When the calcium cobalt silicide CaCo2Si2 [#139] is calculated with DFT-r2SCAN (remark: not checked against measurements), the ballistic conductance per area (across the (001) plane) is 0.542 ×10¹⁵ S/m², the ballistic conductance per area (across the (100) plane) is 0.424 ×10¹⁵ S/m², the ballistic conductance per area (across the (110) plane) is 0.415 ×10¹⁵ S/m², the ballistic conductance per area (across the (101) plane) is 0.448 ×10¹⁵ S/m², the ballistic conductance per area (across the (111) plane) is 0.424 ×10¹⁵ S/m² and the ballistic conductance per area (mean over all planes) is 0.461 ×10¹⁵ S/m². When the uptake of dissolved C2H3N3 by the aqueous [Au(H2O)2]⁺ cation to form [Au(C2H3N3)(H2O)]⁺ with loss of one H2O (ligand, in any protonation state: 1,2,4-triazole) is calculated with PBE0-D3(BJ)/SMD//B3LYP-D4 with 12 explicit outer waters (remark: the same calculation in ωB97M-V/SMD missed its lab check; the method's mean absolute error on like measurements is 2.2 log units), the log10 of the binding constant at 25 °C is 8.0. We ran a collision-limit estimate on CCSD(T)//PBE0-D3(BJ) on the gas-phase reaction AlBr3(NHMe2) → AlBr3 + HNMe2 (remark: not checked against measurements) and found that its log10 of an upper bound on the high-pressure rate constant in s⁻¹ (200 °C) is -1.2, its log10 of an upper bound on the high-pressure rate constant in s⁻¹ (300 °C) is 2.3 and its log10 of an upper bound on the high-pressure rate constant in s⁻¹ (400 °C) is 4.7. We ran DFT-r2SCAN on Al-terminated CsCl-type NiAl(100) with one adsorbed S atom per cell (131 Å² surface cell) and found that its mean Al-S bond length between added atoms and the substrate is 2.53 Å. When AlH(N(CH3)2)2 adsorbed on the mixed Al/Rh termination of RhAl(110) is calculated with rev-vdW-DF2, the shortest bond from adsorbate Al to surface Rh is 2.45 Å, the shortest bond from adsorbate Al to surface Al is 2.69 Å, the shortest bond from adsorbate N to surface Al is 2.20 Å, the shortest bond from adsorbate H to surface Rh is 1.66 Å, the Al-N bond length within the adsorbate is 1.91 Å and the C-N bond length within the adsorbate is 1.48 Å. When the gas-phase dissociation GaMe2(SH)⁺ → GaMe2 + SH⁺ is calculated with ωB97M-V//ωB97X-D3(BJ) (remark: not checked against measurements), the dissociation energy at 0 K is 5.25 eV. When a Ga atom (bonded to 4 O; 3.37 Å from the defect) at interstitial H (charge -1; as a hydroxyl; nearest metals Ga at 2.6 Å, Ga at 2.6 Å, Ga at 2.7 Å, Ga at 2.8 Å and Ga at 2.8 Å) in amorphous In-Ga oxide (In:Ga = 1:5) is calculated with DFT-r2SCAN (remark: such values missed their lab check; a learned potential made the glass; metals trap two of the electrons, and in HSE06 such forms are almost never as stable as charge +1; includes a lasting rearrangement of the glass), the quadrupole coupling C_Q of ⁷¹Ga is -8.8 MHz and the field-gradient asymmetry η is 0.33. When an O atom (of a hydroxyl; neighbours Zn at 1.91 Å (which has 4 O), Zn at 1.97 Å (3 O); H at 1.002 Å; 1.0 Å from the defect) at interstitial H (charge -1; as a hydroxyl; nearest metals Zn at 2.4 Å, Zn at 2.5 Å, Zn at 2.7 Å, In at 3.2 Å and Ga at 3.3 Å) in amorphous InGaZnO4 of low density (5.53 g/cm³) is calculated with DFT-r2SCAN (remark: such values missed their lab check; a learned potential made the glass; it may ionize in a larger cell; metals trap two of the electrons, and in HSE06 such forms are almost never as stable as charge +1; includes a lasting rearrangement of the glass; the sign means little, as η is near 1), the quadrupole coupling C_Q of ¹⁷O is -3.75 MHz and the field-gradient asymmetry η is 0.91. We ran DFT-r2SCAN on tantalum metal (Ta) [#229] (in tension along [221], other stresses relaxed) and found that its lowest phonon frequency (over a small supercell's wavevectors without the translations, negative if imaginary, at 17.5% tensile strain) is 1.15 THz and its lowest phonon frequency (over a small supercell's wavevectors without the translations, negative if imaginary, at 20% tensile strain) is 0.62 THz. When a rutile cell of 8 TiO2 formula units with 1 Ti replaced with Mg and 1 O atom removed (lowest arrangement found, (101) film clamped to the lattice of SnO2, space group P1) is calculated with r²SCAN+rVV10 (remark: not checked against measurements; for one orientation of the dopants), the strain energy relative to the stress-free cell is 81.1 meV per formula unit, the mean in-plane stress (positive if tensile) is 9.0 GPa, the strain imposed on the film's plane through the basal lattice constant (positive if tensile) is 3.23 % and the strain imposed on the film's plane through lattice constant c (positive if tensile) is 7.34 %. When the gas-phase reaction TaI5 + HF → TaFI4 + HI is calculated with transition-state theory on r²SCAN-D4//PBE0-D3(BJ) (remark: not checked against measurements; the barrier from the reactants' complex may be much higher), the log10 of the rate per molecule in s⁻¹ under 100 Pa of the co-reactant (200 °C) is 3.6, the log10 of the rate per molecule in s⁻¹ under 100 Pa of the co-reactant (300 °C) is 3.5 and the log10 of the rate per molecule in s⁻¹ under 100 Pa of the co-reactant (400 °C) is 3.4. When Heusler LuCu2In [#225] ((001) top surface, current in that plane and perpendicular to [110], single crystal with fully diffuse surfaces) is calculated with r²SCAN + a Boltzmann size-effect model (remark: not checked against measurements; its bulk resistivity comes from a calculation that missed its lab check), the square-wire resistivity at 295 K (5 nm wide) is 46.0 μΩ cm, the square-wire resistivity at 295 K (10 nm wide) is 29.2 μΩ cm and the square-wire resistivity at 295 K (20 nm wide) is 21.0 μΩ cm. We ran PBE0-D3(BJ)//ωB97X-D3(BJ) on electron-attachment-induced dissociation of gaseous SCl into Cl⁻ and a neutral sulfur atom (remark: not checked against measurements) and found that its thermochemical threshold energy at 0 K is -0.48 eV. When the reaction Ti(N(CH3)2)2* → Ti(CH3NCH2)(N(CH3)2)* + H* on Al-terminated γ-TiAl(110) is calculated with r²SCAN+rVV10//rev-vdW-DF2 (remark: this method puts whole depositions too far uphill; the energy of spin polarization is rev-vdW-DF2's; the slab's lower magnetic state isn't used), the reaction energy (each species adsorbed separately) is -0.32 eV. When molybdenum cluster (n = 4) on a bare AlN(10-10) substrate (unreacted with the surface) is calculated with DFT-PBEsol (remark: the same calculation in r2SCAN+rVV10 missed its lab check; the flat form isn't level), the energy of the heaped or upright form less the flat-lying form is 0.64 eV. We ran CCSD(T)//ωB97X-D3(BJ) on the gas-phase dissociative ionization e⁻ + MoMe3 → MoMe2⁺ + CH3 + 2 e⁻ (remark: not checked against measurements) and found that its thermochemical threshold energy at 0 K is 9.97 eV. When Sb adatom on free-standing monolayer phosphorene is calculated with r²SCAN+rVV10 (remark: not checked against measurements), the binding energy of the free neutral atom to the sheet (positive if bound) is 0.93 eV. When an O atom (neighbours Ga at 1.86 Å (which has 4 O), In at 2.12 Å (5 O), In at 2.37 Å (6 O); 2.2 Å from the defect) at an O vacancy (charge +2; the missing O was bonded to 2 In and 1 Ga; nearest metals Ga at 1.9 Å, In at 2.2 Å, In at 2.2 Å, In at 3.4 Å and In at 3.8 Å) in amorphous oxide with a metal composition of In:Ga:Zn = 3:1:1 (1 eV broadening, energy scale calibrated to ZnO's measured peak) is calculated with LAK with a full core hole on r²SCAN geometries (remark: such values missed their lab check; a learned potential made the glass; includes a lasting rearrangement of the glass), the onset of the O K-edge absorption (where the cross-section reaches 0.25 Mb) is 531.28 eV, the centroid of the O K-edge absorption (over 528 to 548 eV) is 538.29 eV, the peak energy of the O K-edge absorption (1st of 4 peaks) is 533.3 eV, the peak energy of the O K-edge absorption (2nd of 4 peaks) is 538.1 eV, the peak energy of the O K-edge absorption (3rd of 4 peaks) is 543.0 eV and the peak energy of the O K-edge absorption (4th of 4 peaks) is 546.2 eV. We ran CCSD(T)//ωB97X-D3(BJ) on the gas-phase dissociation Ni(PMe3) → Ni + PMe3 (remark: not checked against measurements; some of this molecule's thresholds have a large triples correction; a ground state's spin is unsure) and found that its bond dissociation energy at 0 K is 1.78 eV. When the aqueous cleavage of the Si-O bond of Si(OH)3-OB(OH)2 (a cluster model of borosilicate glass) by water (helped by H3PO4) (3 further explicit waters, etchant at 1 mol/L, associative path) is calculated with ωB97M-V/SMD//B3LYP-D4 (remark: this method missed its lab check; the change with temperature is unreliable), the Gibbs energy barrier at 80 °C (largest rise from the reactants or any minimum reached first) is 85.2 kJ/mol, the log10 of the Eyring rate per bond in s⁻¹ (80 °C, 1 mol/L of etchant) is 0.3, the Gibbs energy barrier at 160 °C (largest rise from the reactants or any minimum reached first) is 105.2 kJ/mol and the log10 of the Eyring rate per bond in s⁻¹ (160 °C, 1 mol/L of etchant) is 0.3. We ran DFT-r2SCAN on the ISF lying in the (111) plane of copper (Cu) [#225] (remark: rough) and found that its expansion normal to the fault is 0.01 Å. When the reaction N2H4* → NH2NH* + H* on Ru(0001) precovered with 1.3 (Cp) per nm² (1.59 nm² cell) is calculated with rev-vdW-DF2 (remark: this method missed its lab check on clean surfaces' barriers; any barrier to entering the layer is left out), the energy of the transition state relative to the gas-phase reactant is -0.54 eV. We ran DFT-r2SCAN on B at the Σ3 (111) symmetric tilt boundary about [1-10] in bcc W (interstitial, 1.44 solute atoms per nm²) and found that its shortest B-W distance is 2.20 Å, its Bader charge of the B solute is -1.06 e and its expansion normal to the boundary, relative to the clean one is 0.05 Å. When the gas-phase dissociative ionization e⁻ + SnMe(NH2)3 → SnMe(NH2)2 + NH2⁺ + 2 e⁻ is calculated with B2GP-PLYP-D3(BJ)//ωB97X-D3(BJ) (remark: not checked against measurements), the thermochemical threshold energy at 0 K is 14.21 eV.